Formula; System; Theory; Electronic density of states near the Fermi level (within about 0.4 eV) [states/eV per atom]
CsCl-type CdSr; Zr_Sr defect, 6.25% Zr-doped; WC; 0.686